Calculated properties

orthorhombic ordered InSe0.75S0.25 in Pmn21, No. 31, atomically thin sheet, 1 monolayer / RPBE+D3 (remark: doubtful) / conduction band minimum below the vacuum level 4.1 eV
ilmenite-type ZnGeO3 in R-3, (11-20) surface, 7.5 Å film / MACE-MPA-0 (machine-learned potential) / surface energy per unit area 1.0 J m⁻²